- Si2H6* → 2 SiH3* on N(CH3)2-precovered Mo(321) (3.6 N(CH3)2/nm²), simulation cell of 1.11 nm² in the surface plane: harmonic transition-state theory on RPBE//rev-vdW-DF2 (remark: an adsorbed state may be short-lived; the layer rearranges into a higher form than its reference, and a lower one may exist; getting through the layer probably has a higher barrier; only an estimate, as no saddle converged) base-10 logarithm of the per-site reverse rate constant in s⁻¹ at 300 °C and unit coverages -15.5
- WSi2 in I4/mmm, No. 139, self-supporting film (orientation (110), thickness 1.14 nm), slab of 5 atomic layers, ordered H adlayer (5.6 atoms/nm²) on the top surface, 300 K, transport along [1-10]: r2SCAN (remark: not checked against measurements) ballistic Landauer conductance per width 5.24 G₀/nm, area-specific ballistic conductance G_bal/A 0.358 ×10¹⁵ S/m², conductance per unit cross section relative to bulk in the ballistic limit 2.73, fraction of bulk conductivity at the same constant scattering time 1.50, ballistic conductance ratio G/G_clean (same crystallographic direction) 0.853
- β-Si3N4(0001) with surface densities of 6.0 nm⁻² for NH2 and 6.0 nm⁻² for NH, band of the Si-N stretch of NH2 bonded to Hf and Si (one mode per cell) at the reacting site before the step N-Hf(NH2)(NEtMe)2* + NH3 → N-Hf(NH2)2(NEtMe)* + HNEtMe (earlier: Hf(NEtMe)4 binds at N-H and loses NEtMe as HNEtMe, then NH3 replaces the grafted group's NEtMe with NH2, releasing HNEtMe), lateral cell size 1.5 nm²: PBEsol (remark: not checked against measurements) absolute IR intensity A per cell (E-field perpendicular to the surface) 48 km/mol
- isolated slab with 6 metal-atom layers built from bulk P21/c HfO2 in the (001) orientation, 2×1 surface cell, unpassivated surfaces, 2 In_Hf and 1 V_O per 53 Å² supercell, dopants in the central layers of the slab: r²SCAN+rVV10 (remark: not checked against measurements; the k-mesh can miss a band edge) ionization energy of the surface with the higher vacuum level 7.41 eV, ionisation energy on the lower-vacuum-level side 6.90 eV, E_vac − E_CBM at the surface with the higher vacuum level 4.47 eV, EA (lower-vacuum-level face) 3.96 eV, calculated E_g (counting any surface states) 2.94 eV
- reactant complex of the gas-phase abstraction Cu(hfac)(vtms) + H → Cu(Si(CH2)(CH3)2(CHCH2))(hfac) + H2, doublet; hfac: hexafluoroacetylacetonate, vtms: vinyltrimethylsilane, SiC5H12: ωB97X-D3(BJ) C–H distance (bond broken in the reaction) 1.10 Å, C-H MBO (bond broken on reaction) 0.92, H–H distance (bond formed in the reaction) 2.52 Å, Mayer bond index for the H-H bond formed by the reaction 0.00
- wurtzite ZnO in P6_3mc, No. 186, Cu–Li complex (Cu_Zn–Li_Zn), charge -1, spin 1/2, about Cs symmetry, nucleus: O with 3 Zn at 1.96 to 1.97 Å and 1 Cu at 2.01 Å, 2.01 Å from the atom with the most spin, mean of 2 alike: DD-PBE0 on HSE06 geometries (remark: the sign means little, as η is near 1) ¹⁷O quadrupolar coupling constant C_Q 0.62 MHz
- α-GaN, Ni-for-Ga substitution (Ni_Ga), defect conc. 1E20/cm3, q = -1, 2 unpaired e⁻, directional avg., excl. free-carrier scattering: PBEsol (partly with r²SCAN force constants) + T-matrix and Boltzmann transport (remark: the same calculation in r2SCAN missed its lab check on dopants that give free carriers; the defect's scattering is probably a little low; leaves out scattering by the defect's spin or reorientation; from a small supercell, whose images affect the defect strongly; sensitive to a small gap between the defect's levels) 200 K lattice thermal conductivity 148 W/(m·K), 400 K lattice thermal conductivity 86.9 W/(m·K), 600 K lattice thermal conductivity 62.8 W/(m·K)
- ordered GeSe0.75S0.25 in P-1, No. 2, Sn-for-S substitution (Sn_S), chemically ordered alloy, elemental reservoirs (Δμ_i = 0 for all species): r²SCAN+rVV10 with HSE06 band edges (remark: a lower state may be missing; not checked against measurements) formation energy with the Fermi level at midgap 2.34 eV, thermodynamically stable charge state at E_F = E_VBM + E_g/2 -1 e
- Zn_Al point defect close to the interface of amorphous Al2O3 on amorphous InGaZnO4, 0.9 Å from interface 1 in a-Al2O3, coordinated by 4 O: TASK (remark: one site in one model; one charge is only metastable; the glass itself may hold the carrier; includes a wider rearrangement of the stack; involves a charge at which the stack's own anions bond to each other; not converged with the cell's size; the same calculation in HSE06 missed its lab check) thermodynamic charge-state transition energy (+1/0) measured from the valence band top of amorphous InGaZnO4 -0.15 eV, thermodynamic charge-state transition energy (+1/-1) measured from the valence band top of amorphous InGaZnO4 0.01 eV
- antipolar orthorhombic (Pbca) HfO2 with La on 6.25% of the cation sites and compensating vacancies on 1.56% of the O sites, clamped to the polar phase's (001) plane at -3% biaxial strain, in its own lowest orientation, one quasi-random Hf30La2O63 cell: HSE06 on r²SCAN+rVV10 geometries (remark: not checked against measurements) relative energy with respect to the ferroelectric Pca2_1 film -84.3 meV per formula unit
- Ruddlesden-Popper Ba4Ti3O10, stress-free, space group Fmm2, the ideal Ruddlesden-Popper cell's axes a ≤ b, single domain at 0 K and fixed strain: r²SCAN+rVV10 with PBEsol's Born charges and ε∞ (remark: this method missed its lab check; seems to include a switch that may be irreversible; the cell is polar, so this may be a frozen ferroelectric's response) ε_r along b between E = −1 and +1 MV/cm 243, ΔP_b at 1 MV/cm (stiffer polarity) 3.62 μC/cm², energy stored per unit volume in a 1 MV/cm field along the stiffer of the ±b directions 1.72 J/cm³, ΔP_b from 0 to 1 MV/cm (E ∥ b, softer sense) 39.28 μC/cm², energy-storage density W at E = 1 MV/cm (E ∥ b, softer polarity) 2.95 J/cm³
- bare Ir(100) following fluorine adsorption, 10.2 × 10¹⁴ cm⁻² F added, reaction 1/2 F2(g) → F(surface), lateral cell area of 1.18 nm²: r²SCAN+rVV10 (remark: this method missed its lab check) mean ΔE_rxn from zero up to this coverage -2.85 eV, mean reaction energy between 6.8 nm⁻² and this coverage -2.58 eV
- SiH2CH3* on acac-precovered NiSi(111) (mixed Ni–Si termination, 1.9 acac ligands/nm²), 1.54 nm² cell, acac: acetylacetonate: optB88-vdW//rev-vdW-DF2 (remark: the same calculation in rev-vdW-DF2 missed its lab check on clean surfaces; the clean surface's cell may differ in width) change in adsorption energy relative to the clean surface (positive = weaker binding) 0.21 eV
- Si dangling bond with three O back bonds near the interface of SiO2 on 4H-SiC{0001} polar faces, 4.6 Å into the amorphous SiO2 from interface 1, the Si face, (0001), of 4H-SiC against SiO2, total charge 0, reaction: Si-H + H2S → Si-SH + H2: HSE06 (remark: one path at one site in one model; an end point may not be fully relaxed; the path dips below its end; the products have a lower arrangement; not checked against measurements) E_a,rev 2.23 eV, reaction energy, ΔE -0.22 eV
- a-InGaZnO4 functionalized with OH at 6.9 groups/nm², O atom (in C6H15O3Ti; bonded to C and Ti) of the adsorbed product of the step O-Ti(OiPr)3* + H2O → O-Ti(OH)(OiPr)2* + iPrOH (earlier: Ti(OiPr)4 binds at O-H and loses OiPr as iPrOH), adsorption density 0.86 nm⁻²: HSE06 ΔSCF on r²SCAN+rVV10 geometries (remark: not checked against measurements; one small patch, and a learned potential made the glass; the surface is metastable, as it has a lower form; the product may have lower forms) O 1s BE shift vs. O bound to C and Ti in TTIP vapor -0.41 eV
- amorphous oxide of In and Zn in the atomic ratio 1:5, Zn atom (bonded to 5 O; 3.70 Å from the defect) at an O vacancy with one H 2.6 Å away (charge +1; as H on metal; the missing O was bonded to 1 In and 3 Zn; the metals nearest to the vacant site are Zn at 2.4 Å, Zn at 2.6 Å, Zn at 2.7 Å, In at 2.9 Å and Zn at 3.1 Å): HSE06 on r²SCAN geometries (remark: such values missed their lab check; a learned potential made the glass; includes a lasting rearrangement of the glass) C_Q (e²qQ/h) of ⁶⁷Zn -22.5 MHz
- aqueous-phase [Ba(C2H7O7P2)(H2O)6]+, dodecahedral, singlet, ligand bound by 2 phosphoryl O, protonated at alcohol O and phosphoryl O ×3; ligand, in any protonation state: 1-hydroxyethane-1,1-diphosphonate: ωB97M-V/SMD//B3LYP-D4 with no outer waters highest occupied MO energy -10.150 eV, lowest virtual orbital energy ε_L (possibly a diffuse state) 0.282 eV, Gibbs energy of solvation in a continuum solvent -360.9 kJ/mol, total dipole moment (COM origin) 17.70 D
- bare Pd(111), surface Pd atom (bonded to 9 Pd, and to C of the adsorbate; 0.2 Å above the adsorbate-free surface's top heavy atom; one of 2 alike) beside reacted GaEt3 (split into C2H5Ga (on Pd) and 2 × C2H5 (on Pd)), coverage 0.95 per nm²: RPBE ΔSCF on r²SCAN+rVV10 geometries (remark: its lab check passed, but had no case like this; other products may be lower) Pd 3d5/2 binding energy (referenced to the Fermi level, calibrated to one measured line) 335.82 eV, Pd 3d5/2 core-level shift with respect to the substrate line 0.74 eV
- monoclinic ZrO2 in P2_1/c, No. 14, Cl–Sr complex (Cl_O–Sr_Zr), charge -1, on the O site with 3 Zr at 2.05 to 2.16 Å, atom: Cl with 4 Zr at 2.45 to 3.27 Å, 9 O at 2.60 to 3.02 Å and 1 Sr at 2.75 Å, part of the defect: HSE06 ΔSCF on r²SCAN geometries (remark: such values missed their lab check, which had only other elements) Cl 2p BE shift referenced to the chlorine-on-oxygen defect with charge +1 -0.60 eV
- gaseous Zn(OH)2: ωB97X-D3(BJ) net dipole moment 1.93 D
- 4H-SiC, P–Sc complex (P_Si–Sc_Si), 4H polytype, charge 0, on the Si site with 4 C at 1.88 to 1.89 Å, atom: C with 1 P at 1.75 Å, 2 Si at 1.86 to 1.87 Å and 1 Sc at 2.14 Å, 1.7 Å from the defect: HSE06 ΔSCF on r²SCAN geometries (remark: such values missed their lab check) C 1s binding energy shift with respect to the corresponding site in the pristine bulk -0.25 eV, C 1s BE shift referenced to the mean over C sites in the pristine host -0.28 eV
- the reaction MoO2Br2* → MoOBr2* + O* on Si-terminated Mo3Si(110) precovered with 3.7 N(CH3)2 per nm², 1.35 nm² cell: r²SCAN+rVV10//rev-vdW-DF2 (remark: the same calculation in rev-vdW-DF2 missed its lab check on clean surfaces' barriers; the layer rearranges into a higher form than its reference, and a lower one may exist; the search may have missed a lower arrangement of the layer) E_TS − E_IS, with the adsorbed reactant as initial state 0.65 eV, transition-state level on the energy profile, with the gas-phase reactant as zero -2.54 eV, change in transition-state energy from the clean surface, with both energies relative to the gas 0.26 eV
- Al3Pd2 in P-3m1, No. 164, self-supporting film (orientation (11-20), thickness 0.84 nm), thickness of 4 atomic planes: RPBE on rescaled r²SCAN geometries (remark: not checked against measurements) energy per atom relative to the bulk crystal at 0 K 0.286 eV per atom, effective surface energy γ_eff at 0 K (excess energy per nominal area) 1.18 J/m²
- near-interface V_Ga for SiO2 on polar-face GaN, 5.9 Å from interface 1 on the GaN side, GaN (0001) (Ga face) meets SiO2, 4 N bonded site, E_F − E_VBM(GaN) = 0, elemental reference α-Ga: HSE06 (remark: one site in one model; the defect moves or rebonds away from this site; a hybrid's energy for a metal is a doubtful reference; not checked against measurements) E_f (q = +2) 6.10 eV